Calculated properties

triclinic C$_{15}$H$_{10}$N$_{4}$O$_{2}$ (P$\bar{1}$, no. 2) by r2SCAN+rVV10 → electron DOS mass m$_{de}$ 5.5 m₀, effective density of states in the conduction band at 300 K 3.2e+20 cm^-3, spacing of the two lowest CBs 0.41 eV, hole mass 5.6 m₀, m$_{h}$* (DOS) 9.0 m₀, hole effective density of states (Nv) at 300 K 6.7e+20 cm^-3